Computed values

- LuNiSn4 (Cmcm), wavelength: 633, thickness: 10: GGA-PBEsol yellowness (b*) 5, CIELAB chroma 5, solar absorptance of a flat surface 34 %, light transmittance τv of a layer of thickness 10 nm under daylight illumination 16 %, hyperbolic window width ΔE 0.00 eV, polarised reflectance contrast ΔR at 633 nm 4 points
- trigonal ZnHfN₂ (P3m1): TASK calculated min. direct gap minus Eg (TASK mGGA) 0.43 eV